splitting of SiH$_3$N(CH$_3$)$_2$* into N(CH$_3$)$_2$* and SiH$_3$* on the silicon-terminated (110) face of Mo$_3$Si already carrying 5.9 adsorbed iodine atoms per square nanometer, 1.35 nm² of surface per periodic cell
functional: rev-vdW-DF2
remark: the layer rearranges into a higher form than its reference, and a lower one may exist
N-Si distance in the transition state (breaking bond): 2.81 Å
magnitude of the transition state's imaginary frequency (rigid slab): 50 cm-1
net Bader charge on the adsorbate in the transition state: -0.33 e
zero-point correction to the forward barrier: -0.02 eV